Q: What does GGA-PBEsol give for Hf<sub>3</sub>NbO<sub>8</sub> (space group #221) (biaxial ε<sub>∥</sub> = -3%, (001) plane)?
A: The strain energy per atom is 38.42 meV atom⁻¹ and the average in-plane stress (tensile positive) is -20.21 GPa.

Q: What does GGA-PBEsol give for Li<sub>2</sub>CoGeO<sub>4</sub> (space group #10) (uniaxial strain ε = +1% along [010])?
A: The electronic DOS in a window of about ±0.2 eV centered on the Fermi energy is 0.369 states/eV per atom, the electron spin polarization in an energy window around E<sub>F</sub> is -99.63 %, the largest on-site spin moment is 2.476 Bohr magnetons, the strain energy per atom is 0.759 meV atom⁻¹ and the uniaxial normal stress (compression negative) is 2.760 GPa.

Task: estimate the GLLB-SC result for CdZnS<sub>2</sub> (space group #115) (uniaxial strain ε = +1% along [110]).
Answer: computed direct band gap 2.894 eV

Task: estimate the GLLB-SC result for WMoS2Se2 (space group P-6m2).
Answer: electron effective mass m* 0.61 m0

Task: estimate the GGA-PBEsol result for CaLiO<sub>2</sub> (space group #123).
Answer: theoretical density 2.911 g/cm³, avg. NN distance r<sub>NN</sub> 2.028 Å, a-axis lattice constant 3.765 Å, unit-cell edge length c 3.180 Å and average nearest-neighbor distance at the 4-coordinate Li site 1.882 Å

Q: What does GGA-PBEsol give for WV<sub>3</sub>O<sub>8</sub> (space group #47)?
A: The net magnetization is 0.33 Bohr magnetons per atom.

Task: estimate the rSCAN result for B<sub>2</sub>NP (space group #156).
Answer: computed band gap E<sub>g</sub> 0.66 eV

Q: What does MACE-MPA-0 (machine-learned potential) give for Zr4AgCu (space group C2/m) (+0.75% biaxial strain in the (010) plane)?
A: The V/N is 20.7 Å³ per atom.

Q: What does GGA-PBE give for BVGe<sub>2</sub> (space group #160) (remark: not the ground state)?
A: The enthalpy of formation is 0.65 eV atom⁻¹.

Q: What does GGA-PBE give for L12 NbZn3 (space group Pm-3m)?
A: The electronic DOS in a window of about ±0.2 eV centered on the Fermi energy is 0.359 states/eV per atom, the ⟨v<sub>F</sub>⟩ is 5.361 10⁵ m/s, the isotropic shear modulus μ (Hill approximation) is 72.79 GPa, the E<sub>Hill</sub> is 182.3 GPa, the elastic stiffness coefficient c<sub>11</sub> is 193.9 GPa and the elastic stiffness coefficient c<sub>12</sub> is 87.22 GPa.

Task: estimate the r²SCAN result for Ba3SrCo4O12 (space group Pm) (spins ferromagnetic).
Answer: net magnetization 0.20 Bohr magnetons per atom

Q: What does LDA give for WMoS<sub>4</sub> (space group #6) (biaxial ε<sub>∥</sub> = +0.75%, (001) plane)?
A: The directional harmonic mean hole mass ⟨1/m<sub>h</sub>*⟩⁻¹ is 0.634 m0.